According to HISS, an O vacancy near the interface of amorphous HfO2 on amorphous In2O3 (1.7 Å into the amorphous HfO2 from interface 2, at a site bonded to 3 Hf + 1 In) (remark: one site in one model; shallow levels aren't counted; a nearby site is lower; a lower state of another sort isn't counted; a lower structure may be missing) has a stable defect charge from VBM to CBM of amorphous In2O3 of 2 e.